Computed values

At the DFT-r2SCAN level, Cr₅Fe₃S₁₂ (#2) shows an E_f of -0.83 eV per atom.

According to r²SCAN+rVV10, PbSr₂ (#225) has an E_f of -0.68 eV per atom.

According to r²SCAN+rVV10, H₃MnNa (#166) has a volume of 9.8 Å3/atom.

At the DFT-r2SCAN level, AsKMn₄Se₃ (#63) shows a D_calc of 3.84 g/cm3 and an E_coh per atom of 3.59 eV per atom.

According to DFT-r2SCAN, Rb7Ni2F11 (I4/mmm) has an E_f of -2.75 eV per atom.

At the r²SCAN+rVV10 level, Br₉Cs₂Rb₅Tl₂ (#38) shows a volume of 44.6 Å3/atom.

According to r²SCAN+rVV10, Sr3ZnS4 (R3m) has a D_calc of 3.68 g/cm3, an energy above the convex hull of competing phases of 135 meV atom⁻¹ and an E_coh per atom of 4.45 eV per atom.

At the DFT-r2SCAN level, SrOs2Al2B (P4/mmm) shows a modulus of elasticity in shear of 92 GPa and a Young's modulus of 224 GPa.